r2SCAN meta-GGA predicts that an O atom (bonded to 1 In, 1 Ga and 1 Zn; to 1 In, 1 Ga and 2 Zn without the defect; 2.60 Å from the defect) at interstitial H (charge -1; as a hydroxyl; nearest metals Zn at 2.2 Å, Zn at 2.4 Å, Zn at 2.4 Å, Ga at 2.6 Å and In at 2.9 Å) in In-Ga-Zn oxide (amorphous, 1:1:4 metal atomic ratio) (remark: not checked against measurements; a learned potential made the glass; it may ionize in a larger cell; metals trap two of the electrons, and in HSE06 such forms are almost never as stable as charge +1; without the cell's charged background, about 0.2 eV higher per unit of positive charge; with the core hole its sign may differ) has an initial-state O 1s binding-energy shift (relative to its element's mean in the defect-free film) of -0.62 eV and an initial-state O 1s binding-energy shift (relative to the same atom without the defect) of -0.56 eV.

scalar-relativistic r²SCAN gives an isolated pair of neutral Ni and Au atoms (lowest electronic state found, classical scattering by the repulsive part of the potential, Ni striking Au at rest, by laboratory energy) (remark: not checked against measurements) a nuclear stopping cross section (at 130 eV) of 203 eV Å², a nuclear stopping cross section (at 389 eV) of 392 eV Å², a nuclear stopping cross section (at 1298 eV) of 747 eV Å² and a nuclear stopping cross section (at 3894 eV) of 1260 eV Å².